{"compound": "tetragonal VPd2Cu", "space_group": "P4/mmm", "method": "SevenNet-l3i5 (machine-learned potential)", "volume [Å³ per atom]": 14.0}